{"compound": "LaLuNSeF", "space_group": "C2/m, monoclinic", "method": "DFT (r2SCAN)", "remark": "doubtful: the cell and its end members may not have kept one structure", "E_mix (ref. La2NSeF and Lu2NSeF, both C2/m) [meV per atom]": 70.01}